LC-ωPBE-D3(BJ)/SMD//B3LYP-D4 run on Ge–Si oxidation reaction between HO2⁻ and the Ge(SiH3)(OH)2–SiH3 molecular cluster model of SiGe in aqueous solution, multistep oxidation pathway, [etchant] = 1 M, without additional explicit water (remark: this method missed its lab check; with so few waters the separated reactants lie too high, so the etchant seems too reactive) finished: complexation free energy at 25 °C (reactant complex minus separated reactants) = 0.3 kJ mol⁻¹, ΔG‡(TS1) vs. separated reactants (Si–O formation, 25 °C) = 7.3 kJ mol⁻¹, Gibbs free energy of the first intermediate (bond intact) relative to the separated reactants at 25 °C = -23.3 kJ mol⁻¹, ΔG of IM2 relative to isolated reactants at 25 °C (bond broken, vacated site empty) = -14.2 kJ mol⁻¹, Gibbs energy of the third transition state relative to the separated reactants (Ge-O forms and O-O breaks, 25 °C) = 29.5 kJ/mol, G_rel of the product complex (25 °C, reference: infinitely separated reactants) = -471.9 kJ mol⁻¹
PBE0-D3(BJ)/SMD//B3LYP-D4 run on scission of the Si-N bond of Si(NHSiH3)2(OH)-NHSiH3 (a Si3N4 model cluster) by H2PO4⁻ in aqueous solution, associative attack at 1 molar etchant, with 3 more water molecules included explicitly (remark: this method missed its lab check) finished: complexation free energy at 25 °C (reactant complex minus separated reactants) = 7.0 kJ mol⁻¹, Gibbs free energy difference ΔG at 25 °C of transition state 1 (Si-O formation accompanied by H transfer) with respect to the sum of the isolated reactants = 52.1 kJ mol⁻¹, Gibbs free energy at 25 °C of adduct intermediate Int1 referenced to the infinitely separated reactants = 35.2 kJ mol⁻¹, G_rel of intermediate 2 (adduct, 25 °C, reference: reactants at infinite separation) = 20.2 kJ mol⁻¹, ΔG‡(TS2) with respect to the separated reactants for Si–N bond scission at 25 °C = 29.3 kJ mol⁻¹, G_rel of the product complex (25 °C, reference: infinitely separated reactants) = -32.5 kJ mol⁻¹
ωB97M-V/C-PCM//B3LYP-D4 run on HCl-mediated In–N bond scission in the InN model cluster In(OH)2(H2O)-NHIn(OH)2(H2O) in water, microsolvated by 3 additional H2O, c(preassociated etchant) = 1 mol/L, entering ligand first adds to the metal center (remark: this method missed its lab check; includes the metal's uptake of water; the metal may hold too few waters; forms with a further bridge, which can be much lower, were left out) finished: complexation free energy at 25 °C (reactant complex minus separated reactants) = -104.3 kJ mol⁻¹, Gibbs free energy of the intermediate (bond intact, new non-water ligand on the metal) relative to the separated reactants at 25 °C = -122.8 kJ mol⁻¹, ΔG‡(TS2) with respect to the separated reactants for In–N bond scission at 25 °C = -60.8 kJ mol⁻¹, G_rel of the product complex (25 °C, reference: infinitely separated reactants) = -106.1 kJ mol⁻¹
LC-ωPBE-D3(BJ)/SMD//B3LYP-D4 run on aqueous oxidation of the Si-H bond of Si(SiH3)(NH2)(OH)-H (a cluster model of silicon with nitrogen) by peracetic acid, 3 additional explicit water molecules, 1 M etchant, stepwise oxidation (remark: this method missed its lab check) finished: complexation free energy at 25 °C (reactant complex minus separated reactants) = 26.7 kJ mol⁻¹, ΔG‡(TS1) vs. separated reactants (Si–O formation, 25 °C) = 36.0 kJ mol⁻¹, free energy ΔG of the reaction intermediate referenced to infinitely separated reactants (adduct, 25 °C) = -7.5 kJ mol⁻¹, relative free energy ΔG of transition state 2 (H–O formation with rupture of Si–H and O–O) at 25 °C with the separated reactants taken as zero = 62.4 kJ mol⁻¹, G_rel of the product complex (25 °C, reference: infinitely separated reactants) = -462.1 kJ mol⁻¹